Computed values

Compound	Space group	Case	Method	Remark	Result
ordered InTe0.5Se0.25S0.25	R3m, rhombohedral	-	r2SCAN+rVV10	-	E_form -0.54 eV atom⁻¹
Ba2MgAgAu4Zn4	C2/m	-	vdW-DF2	-	N(E) within ~0.4 eV of E_F 0.424 states/eV per atom
InCuPdHf	F-43m, cubic	-	r²SCAN	without LO-TO splitting	top zone-centre optical mode 159 cm^-1
InAl2N3	P3m1	+2.25% biaxial strain in the (10-10) plane, other dimensions held	PBEsol	doubtful	average electronic part of the relative permittivity 5.925; orientationally averaged refractive index in the long-wavelength limit 2.434
Sr3OS2	P-3m1, trigonal	-	TM	-	E_form -2.38 eV atom⁻¹
BiLaO4	I41/a, tetragonal	-	PBEsol	-	E_form -2.02 eV atom⁻¹
ordered W0.75Mo0.25Ta2	Immm, orthorhombic	under an applied pressure of 8 GPa	PBEsol	-	lowest zone-centre optic mode frequency (negative when imaginary) 108.3 cm^-1
MoZrSe4	Pmmn, orthorhombic	at the lattice parameters of ZrMoS4	r2SCAN+rVV10	without LO-TO splitting	top zone-centre optical mode 318 cm^-1
TiMo5	Cmmm	-	optB86b-vdW	-	N(E) within ~0.2 eV of E_F 0.484 states/eV per atom
Zn2NiRh	P4/mmm, tetragonal	-	HSE06	-	elastic-constant Debye temperature T_D 404.9 K
RhMnF6	R-3, rhombohedral	-	r²SCAN	not the ground state	E_form -2.28 eV atom⁻¹
Sc2C	R-3m	-	MS-B86bl	-	N(E) within ~0.2 eV of E_F 0.534 states/eV per atom; average band velocity magnitude at E_F 1.622 10⁵ m/s
Ba3SiO	Imma, orthorhombic	-	PBEsol	-	shear modulus (VRH average) 16.99 GPa; modulus of elasticity (Hill average) 44.96 GPa; Voigt-Reuss-Hill Poisson ratio ν_VRH 0.323; longitudinal sound speed in the polycrystalline material 3.558 km/s; v_t (polycrystal) 1.820 km/s; elastic-constant Debye temperature T_D 196.4 K
Al3RhRu2	Cmmm, orthorhombic	at the lattice parameters of Ru2NiAl3	r²SCAN	-	⟨d_NN⟩ 2.545 angstrom; average of the 14 shortest interatomic distances from the Rh site 2.723 angstrom
MgTi	P4/nmm, tetragonal	-	optB88-vdW	-	N(E) within ~0.2 eV of E_F 0.603 states/eV per atom
AlGa5As4Sb2	Pmm2, orthorhombic	-	r²SCAN	-	volume 24.7 Å3/atom